First-principles data

According to DFT-r2SCAN, the (110) face of Heusler ZnCo2Ge has an adsorption energy of H by r2SCAN of -0.72 eV, an adsorption energy of S by r2SCAN of -1.85 eV and an adsorption energy of H less that of S by r2SCAN of 1.13 eV.
According to DFT-HSE06, WTiZnBa3O9 [P6_3mc] has a calculated least direct gap of 4.49 eV, a density of 6.83 g/cm³ and an energy above competing phases of 5 meV/atom.
At the DFT-r2SCAN level, the (01-12) surface of YbAgAl2 [R-3m] shows an adsorption energy of whole CH4 in r2SCAN of -0.31 eV.
At the r2SCAN+rVV10 level, ZrMgCu2Se4 [I-42m] (elements: metals) shows an energy of the cheapest swap of two unlike atoms of 0.19 eV.